Pb at the Al position ($\mathrm{Pb_{Al}}$) (4-fold site) in CaPtAl$_{4}$ in #11 (substituted fraction x = 1/16) was studied in hybrid DFT (HSE06) (remark: doubtful: it includes the strain energy of another functional's geometry), where its substitution energy equals 1.41 eV.

Pb substituting for Ti in Ti4O5 in I4/m (1 in 16) was studied in DFT-PBEsol, where its density of states within about 0.4 eV of the Fermi level equals 0.468 states/eV per atom.

Within DFT-PBEsol, Cr$_{4}$Cu$_{2}$CN in #25 is found to have a mean distance from C to its 6 nearest neighbours of 1.926 Å.

In$_{6}$GaB$_{3}$P$_{4}$As$_{6}$ in #5 was studied in MACE-MPA-0 (machine-learned potential), where its energy of formation equals 0.01 eV/atom.

Co substituting for Cu in ScCuHfSe4 in Imma (1 in 4) was studied in PET-OMat-S (machine-learned potential), where its substitution energy equals 1.01 eV.

Within vdW-DF3-opt2, Sb substituting for Mo in WMoS2Te2 in P21/m (1 in 4) (remark: doubtful: it includes the strain energy of another functional's geometry) is found to have a substitution energy of 3.73 eV.

Within r2SCAN+D3(BJ), Pd$_{2}$ZnIn in #225 is found to have a volume of 15.5 Å³/atom.

Within GW (G0W0@r2SCAN), a neutral N-site vacancy ($\mathrm{V_{N}}$) (next to 3 Si) in GeSi$_{5}$N$_{8}$ in #82 (28-atom simulation cell) is found to have a calculated gap between filled and empty levels of 1.342 eV.

the Rb$_{2}$PdF$_{3}$Cl(110) surface in #38 (slab thickness = 8.9 Å) was studied in DFT (r2SCAN), where its electron affinity equals 3.15 eV.

A neutral W-site vacancy ($\mathrm{V_{W}}$) (site 4 of 6) in HfTiW$_{14}$ in #65 (32-atom supercell, referenced to the pure elements) was studied in SevenNet-0 (machine-learned potential), where its defect formation energy equals 2.85 eV.

Mg at the Cr position ($\mathrm{Mg_{Cr}}$) (site 1 of 2) in ScVCr$_{2}$O$_{6}$ in #146 (substituted fraction x = 1/8) was studied in r2SCAN+rVV10 (remark: doubtful: it includes the strain energy of another functional's geometry), where its substitution energy equals -1.66 eV.

Within DFT (r2SCAN), a neutral Ag-site vacancy ($\mathrm{V_{Ag}}$) (site 2 of 3) in Pd$_{3}$Ag$_{2}$Al in #12 (36-atom supercell, referenced to the pure elements) is found to have a defect formation energy of 0.41 eV.

Within DFT (LDA), the Bi$_{2}$O$_{2}$Se(001) surface in #15 (slab thickness = 11.5 Å) is found to have a surface energy of 0.65 J/m2.

The (100) surface of Fe7Si in I4/mmm (9.8 Å film) was studied in HISS (remark: doubtful: it includes the strain energy of another functional's geometry), where its surface energy equals 1.87 J/m2.

Ti$_{5}$Ge in #65 was studied in PET-MAD-S 1.6 (machine-learned potential), where its volume equals 16.4 Å³/atom.

Within DFT (LDA), a 2D form of InGaSSe in #156 (2 layers thick) is found to have a calculated band gap of 1.00 eV.

Within r2SCAN+rVV10, the (010) surface of Zr2CoSi in Pmc21 (10.6 Å film) is found to have a surface energy of 2.31 J/m2.

Within r2SCAN+D3(BJ), As$_{4}$TeS$_{5}$ in #8 (remark: doubtful) is found to have a mean electron mass of 0.31 m_e.

As substituting for Te (next to 1 Cd, 2 Mg and 1 Zn) in MgCdZn2Te4 in Pm (12.5% As) was studied in r2SCAN+D3(BJ)-ATM (remark: doubtful), where its net spin moment of the cell equals 0.177 μB and its largest spin moment on one atom equals 0.038 μB.

PbCdSn2Te3Se in Pmmm was studied in DFT-PBEsol, where its volume equals 29.5 Å³/atom.

LiCu2TaSe2S2 in P2 was studied in DD-RSH-CAM, where its calculated band gap equals 3.30 eV.

Within DFT-PBEsol, the TaNb$_{2}$Mn$_{3}$(110) surface in #123 (slab thickness = 4.3 Å) is found to have a work function of 4.45 eV.

Within DFT (r2SCAN), the KRhSe$_{2}$(11$\bar{2}$0) surface in #160 (slab thickness = 9.6 Å) is found to have an electron affinity of 3.38 eV.

CsRbAu$_{2}$O$_{2}$ in #71 was studied in DFT (LDA) (remark: doubtful: it includes the strain energy of another functional's geometry), where its energy of mixing from RbAuO and CsAuO in the I4/mmm structure equals 5.763 meV/atom.

A 2D form of V$_{2}$Sn$_{2}$S$_{3}$Se$_{5}$ in #8 (1L) was studied in rVV10, where its mean distance to the nearest neighbour equals 2.536 Å, its height between the outermost atoms equals 3.384 Å, its lattice constant a equals 3.556 Å and its lattice constant b equals 12.72 Å.

NbAgGe2 in P4/nmm was studied in r2SCAN+D3(BJ)-ATM, where its calculated band gap equals 0.00 eV.

Ir at the Cu position ($\mathrm{Ir_{Cu}}$) in stannite-type Cu$_{2}$ZnSnSe$_{4}$ (substituted fraction x = 1/8) was studied in DFT-PBEsol (remark: doubtful: the moment doesn't fit the electron count, so bands are partly filled on this k-mesh), where its calculated gap between filled and empty levels equals 0.000 eV.

Within DFT (r2SCAN), a neutral N-on-S antisite in NiC2N2S2 in C2/m (42-atom cell) is found to have a net spin moment of the cell of 11 μB and a largest spin moment on one atom of 1.492 μB.

Al substituting for Ti in delta′-Ti2N in I41/amd (1 in 20) was studied in r2SCAN+D3(BJ), where its density of states within about 0.4 eV of the Fermi level equals 0.451 states/eV per atom.

Within DFT (r2SCAN), a neutral O interstitial in BaUSi2O8 in Cmcm (24-atom cell) (remark: doubtful) is found to have a net spin moment of the cell of 1.999 μB.

Within DFT-PBEsol, the M'-GdTaO$_{4}$(010) surface (slab thickness = 10.9 Å) is found to have a net moment of 1.17 μB/atom.

Within hybrid DFT (HSE06), AuAl in #140 is found to have a density of states within about 0.2 eV of the Fermi level of 0.263 states/eV per atom.